First-principles data

Q: What does MACE-MPA-0 (machine-learned potential) give for RuAs in P63/mmc, #194?
A: The volume is 16.1 Å³ per atom.

Task: estimate the PBE+D3(BJ) result for Sn4GeSe10 in P-3m1, #164.
Answer: volume 24.8 Å³ per atom